SG4 predicts that Ba3P2S8 in P-3m1, #164 has an onset of strong absorption (10 per μm) of 3.286 eV, a reflectance at 589 nm of 20.19 %, a refractive index at 589 nm of 2.632, an extinction coefficient at 589 nm of 0.000, a refractive index at 193 nm of 2.155 and an extinction coefficient at 193 nm of 1.515.
MS-B86bl predicts that a neutral Ta-on-W antisite (8-fold site) in Ta5W4Pd in P4/mmm (40-atom cell) has a density of states within about 0.4 eV of the Fermi level of 0.762 states/eV per atom.
r2SCAN+D4 predicts that P substituting for O (3-fold site) in Sr2InSbO6 in C2/m (1 in 18) has a net spin moment of the cell of 1 μB and a largest spin moment on one atom of 0.482 μB.
DFT-HSE06 predicts that a Ti_Mg center in chalcopyrite MgSiP2 (1/8 substitution) has a lattice constant a of 5.720 Å, a lattice constant c of 10.17 Å, a mean distance from the doped site to its 4 nearest neighbours of 2.526 Å and a change in volume per atom of 0.035 %.